Computed values

| formula | system | theory | remark | gas-phase electronic contribution to the activation free energy at 25 °C [kJ mol⁻¹] | implicit solvation contribution to the free energy barrier at 25 °C [kJ mol⁻¹] | ΔZPVE term in ΔG‡ (25 °C) [kJ mol⁻¹] | thermal enthalpy component of the free energy barrier at 25 °C [kJ mol⁻¹] | −TΔ‡S (25 °C) [kJ mol⁻¹] |
|---|---|---|---|---|---|---|---|---|
| hydrolytic cleavage of the silicon–oxygen bond of the SiGe model compound SiH(GeH3)2-OH by H3O⁺ in aqueous acid | associative pathway, 3 additional explicit waters, etchant concentration 1 mol/L | ωB97M-V/SMD//B3LYP-D4 | this method missed its lab check; probably too high, as the hydronium must stay beside the bond | -41.0 | 35.9 | 4.2 | -2.0 | 57.2 |
| Si-N cleavage reaction in silicon nitride wet etching by aqueous H2F3⁻ (model cluster Si(NHSiH3)(OH)2-NHSiH3) | associative pathway, 3 additional explicit waters, etchant concentration 1 mol/L | ωB97M-V/SMD//B3LYP-D4 | this method missed its lab check; ωB97M-V's Si-N barriers are far below those from measured etch rates | -10.2 | -15.8 | 16.8 | -3.4 | 63.1 |
| aqueous-phase scission of the silicon–nitrogen bond in Si(CH3)(NH2)2-NHSiH3 (a molecular model for SiCN) by the H2F3⁻ ion | associative pathway, 3 additional explicit waters, etchant concentration 1 mol/L | ωB97M-V/SMD//B3LYP-D4 | this method missed its lab check; probably overstates the barrier, as another protonated group would leave first; ωB97M-V's Si-N barriers are far below those from measured etch rates | 40.1 | -6.5 | 1.3 | -0.8 | 1.5 |
| Ge-Ge bond-breaking step in germanium etching by aqueous F⁻ (cluster model GeH2(GeH3)-GeH3) | direct mechanism with no adduct intermediate, 4 additional explicit waters, etchant concentration 1 mol/L | ωB97M-V/SMD//B3LYP-D4 | this method missed its lab check; ωB97M-V's barriers for Ge and SiGe are far above those from measured etch rates | 70.5 | 40.4 | -9.9 | 1.5 | 51.5 |
| water attack on cluster-modeled SiGe (Si(GeH3)(SiH3)(OH)-GeH3) with Si-Ge bond rupture in aqueous solution | microsolvated by 3 additional waters, in pure water, direct adduct-free channel | ωB97M-V/SMD//B3LYP-D4 | this method missed its lab check; ωB97M-V's barriers for Ge and SiGe are far above those from measured etch rates | 86.8 | -43.1 | -1.6 | -2.7 | 50.5 |
| aqueous Si-N scission with the H3PO4/H3O⁺ pair as the etchant (Si(CH2SiH3)(OH)2-NHSiH3 cluster for SiCN) | 3 extra explicit H2O, [preassociated etchant] = 1 M, associative mechanism | ωB97M-V/SMD//B3LYP-D4 | this method missed its lab check; ωB97M-V's Si-N barriers are far below those from measured etch rates | -61.5 | 11.7 | 28.5 | -6.6 | 71.7 |
| Si-O bond breaking by H2O, with assistance from H3PO4, in the water-solvated SiF3-OSi(OSiH3)3 cluster model of SiO2 | associative pathway, 3 additional explicit waters, etchant concentration 1 mol/L | ωB97M-V/SMD//B3LYP-D4 | this method missed its lab check | -63.9 | 24.4 | 7.2 | -2.0 | 65.4 |
| water attack on cluster-modeled WO3 (WO2(OH)-OWO2OH) with W-O bond rupture in aqueous solution | 1 further explicit water, in pure water, hydrolysis | ωB97M-V/SMD//B3LYP-D4 | this method missed its lab check; the metal has fewer neighbors than in many solids, so may react far more easily than its film; the metal may hold too few waters; ωB97M-V's barriers on metals are below measured ones; forms with a further bridge, which can be much lower, were left out | -31.5 | 65.3 | -2.6 | -3.7 | 6.6 |
| oxidation by aqueous H2O2 plus HCl of the Si-Si back bond of Si(OH)2-Si on an edge of an H-capped Si10 cluster ((100) model) | nonconcerted oxidation, 3 additional explicit H₂O, 1 M preformed etchant complex | ωB97M-V/SMD//B3LYP-D4 | this method missed its lab check | 11.5 | 32.2 | -3.0 | -0.6 | 58.8 |
| HF-mediated Zr–O bond scission in the ZrO2 model cluster Zr(OH)F2-OZr(OH)3 in water | 3 additional explicit water molecules, 1 M etchant, pathway in which the metal first binds the incoming group | ωB97M-V/SMD//B3LYP-D4 | this method missed its lab check; the metal has fewer neighbors than in many solids, so may react far more easily than its film; the metal may hold too few waters; ωB97M-V's barriers on metals are below measured ones; forms with a further bridge, which can be much lower, were left out | 55.2 | 0.1 | -2.4 | -0.6 | 1.2 |
| oxidation of the Ge–Si bond in GeH2(OH)-SiH3 (a cluster model of SiGe) by aqueous H2O2 in the presence of F⁻ | nonconcerted oxidation, 3 additional explicit H₂O, 1 M preformed etchant complex | ωB97M-V/SMD//B3LYP-D4 | this method missed its lab check; ωB97M-V's barriers for Ge and SiGe are far above those from measured etch rates | -31.0 | 71.2 | -5.5 | 1.5 | 45.6 |
| oxidation of the Si–Ge bond in the SiGe cluster model Si(GeH3)3-GeH3 by ClO⁻ in water | 3 extra explicit waters, c(etchant) = 1 mol/L, oxidation in one step | ωB97M-V/SMD//B3LYP-D4 | this method missed its lab check; only the oxidant's O transfer was searched, and its Cl transfer may be much faster; ωB97M-V's barriers for Ge and SiGe are far above those from measured etch rates | -66.2 | 74.7 | 6.4 | -0.8 | 60.7 |